According to r2SCAN+rVV10//PBE0-D3(BJ), the gas-phase reaction CF3CHCHC(CF3)O → CF3CHCHCO + CF3 (remark: not checked against measurements) has a Δ_rH(298 K) of 287.5 kJ/mol.
According to r2SCAN, an O atom (neighbours Ga at 1.81 Å (which has 4 O), In at 2.14 Å (5 O), In at 2.60 Å (6 O); 2.55 Å from the defect) at interstitial H (charge -1; as H on metal; nearest metals Ga at 1.6 Å, In at 2.1 Å, In at 2.7 Å, Zn at 3.3 Å and In at 3.4 Å) in amorphous InGaZnO4 (a-InGaZnO4) (remark: not checked against measurements; a learned potential made the glass; usually not the lowest form at this charge; without the cell's charged background, about 0.2 eV higher per unit of positive charge; with the core hole its sign may differ) has an initial-state O 1s core-level shift (CLS) from the mean O binding energy in the defect-free film of -0.67 eV and an initial-state O 1s core-level binding energy shift relative to the same atom in the defect-free structure of -1.11 eV.
According to rev-vdW-DF2, NH2NH adsorbed on Mo(111) has a minimum adsorbate–surface N–Mo distance of 2.17 Å, a N-H bond length of the adsorbed species of 1.03 Å and a d_N–N of the adsorbed species of 1.48 Å.
At the PBE0-D3(BJ) level, gaseous [AlH2(OiPr)]2 shows a molecular dipole moment of 0.02 D, an energy of the highest-lying occupied molecular orbital of -7.42 eV, a theoretical energy difference between the LUMO and the HOMO of 7.14 eV, a zero-point vibrational correction of 597.5 kJ/mol, a S°_298 of 489 J/(mol K) and a harmonic frequency of the strongest IR band of 727 cm-1.
At the r2SCAN+rVV10 level, one N2 molecule in amorphous carbon hydrogenated to 36 at.% H (model composition C96H54) (one cell's permeation bottleneck, inside a ring of 17 C, center 1.58 Å from the nearest original glass atom position, tightest contact 2.01 Å from N to H) (remark: not checked against measurements; the glass is a bond-switching model; for the intact gas, which may also react with the glass) shows an overall permeation barrier along the optimal minimum-energy path (MEP) through the glass, referenced to the isolated gas species of 1.99 eV, a diffusion barrier (highest point on the lowest-barrier path through the glass, relative to the lowest-energy site) of 2.12 eV and a zero-point energy (ZPE) correction to the energy barrier for permeation of 0.06 eV.
At the scalar-relativistic CCSD(T) level, the Pd–Xe pair (neutral atoms, isolated) (lowest state found, referenced to the free atoms) (remark: not checked against measurements) shows an interatomic potential energy U(r) at r = 1 Å of 283.2 eV, an interatomic potential energy U(r) at r = 1.1 Å of 179.3 eV, an interatomic potential energy U(r) at r = 1.2 Å of 113.9 eV, an interatomic potential energy U(r) at r = 1.3 Å of 72.78 eV, an interatomic potential energy U(r) at r = 1.4 Å of 46.73 eV and an interatomic potential energy U(r) at r = 1.5 Å of 30.00 eV.
According to r2SCAN, an O vacancy holding one H in amorphous In-Ga-Zn oxide (In:Ga:Zn = 1:2:1) (charge +1, with H bonded to Ga at 1.57 Å, and 2.72 Å from the nearest O) (remark: a learned potential made the glass; this method's wavenumbers just missed their lab check) has a highest hydrogen mode frequency, harmonic of 1858 cm-1 and a Bader net charge on hydrogen of -0.41 e.
At the r2SCAN level, an O atom (bonded to 4 In at 2.15 to 2.30 Å) in amorphous oxide with a metal composition of In:Ga:Zn = 5:1:3 (quenched sample no. 1, free of defects) (remark: such values missed their lab check; a learned potential made the glass) shows a ¹⁷O QCC (C_Q) of 2.64 MHz and a quadrupolar asymmetry parameter η_Q of 0.32.
At the ωB97M-V//r2SCAN+rVV10 with a CCSD(T) cluster correction level, the reaction N-SiH3* + NH3 → N-SiH2(NH2)* + H2 (co-reactant's ligand exchange; following N-H* + SiH3(NiPr2) → N-SiH3* + HNiPr2; the grafted Si is bonded to one NH of the surface) on β-Si3N4(0001) with mixed NH2 (6.0 per nm²) and NH (6.0 per nm²) termination (surface supercell of 1.50 nm²) (remark: not checked against measurements) shows a ΔE_ads before reaction (negative if bound) of -0.25 eV, a ΔE_rxn from the separated reactants to the separated products of -0.49 eV, a ΔE_rxn from the separated reactants to the adsorbed products, prior to desorption of -0.56 eV and an energy cost of desorbing the gaseous product from the surface of 0.07 eV.
At the r2SCAN ΔSCF on r2SCAN+rVV10 geometries level, a surface O atom (bonded to H and Si, and to In of the adsorbate; level with the adsorbate-free surface's top heavy atom) beside the adsorbed product of the step O-InMe2* + H2O → O-InMe(OH)* + CH4 (earlier: InMe3 binds at O-H and loses Me as CH4) on hydroxylated α-cristobalite SiO2(101) (single silanols, 4.9 OH/nm²) (surface coverage 0.61 nm⁻²) (remark: its lab check passed, but had no case like this; the product may have lower forms) shows an O 1s core ionization energy (relative to the vacuum level of the surface with no adsorbate, calibrated using one experimental peak) of 539.49 eV, an O 1s core-level shift with respect to the substrate line of 1.51 eV, an O 1s initial-state shift vs. the substrate line of 1.34 eV and a final-state relaxation term in BE(O 1s) − BE(substrate O 1s) of 0.17 eV.
According to HSE06 ΔSCF on r2SCAN+rVV10 geometries, a C atom (in C5H5Mg; bonded to H, 2 C and Mg; one of 5 alike) of the adsorbed product of the step O-H* + MgCp2 → O-Mg(C5H5)* + CpH on hydroxylated MgO(111) (13.1 bridging OH/nm²) (surface coverage 1.09 nm⁻²) (remark: its lab check passed, but had no case like this; the product may have lower forms) has a C 1s core ionization energy (relative to the vacuum level of the surface with no adsorbate, calibrated using one experimental peak) of 287.42 eV.
At the transition-state theory on HSE06-D3(BJ)//r2SCAN+rVV10 level, the reaction MoCl5 → MoCl4* + Cl* on Cu2O(100) with 5.6 bridging OH/nm² (model of native copper oxide) (in-plane cell area 1.43 nm², pressure of the gas 10 Pa) (remark: r2SCAN+rVV10 missed its lab check on sticking probabilities; a lower path may exist; a spin crossing wasn't calculated; an electron probably moves on adsorption; includes a rearrangement of the surface; its electronic state is in doubt; the product can fall back, so it assumes a further step that takes 1 s; the product is barely a minimum; with estimated vibrations) shows a log10 of net reaction events per site per second at 150 °C, disregarding competing reactions of -4.8, a log10 of net reaction events per site per second at 250 °C, disregarding competing reactions of -3.9, a log10 of net reaction events per site per second at 350 °C, disregarding competing reactions of -3.2 and a log10 of net reaction events per site per second at 450 °C, disregarding competing reactions of -2.8.